compound & case & theory & remark & lower limit of lg(r_TiN(100)/r_Si$_{3}$N$_{4}$) at 550 °C & upper limit of log10 of the uptake rate on TiN(100) over that on Si$_{3}$N$_{4}$ at 550 °C \\
\hline
clean TiN(100) slab versus an a-Si$_{3}$N$_{4}$ slab with mixed termination (4.3 NH$_{2}$ + 4.3 NH per nm²) & initial uptake of MoF6 after the inhibitor butanethiol (100 Pa; a layer with a one-molecule gap in each cell wherever it stays), precursor partial pressure 10 Pa & transition-state theory on rev-vdW-DF2//r²SCAN+rVV10 (no better than guessing on published processes) & this method missed its lab check on sticking probabilities; first steps on ideal surfaces, not a film's selectivity; one patch of a glass that a learned potential made; the limits are for a further step that takes 1 s or no time; the slab has a lower form; this approach missed its lab check on selectivity; uptake on TiN(100) is rough & 0.5 & 3.1 \\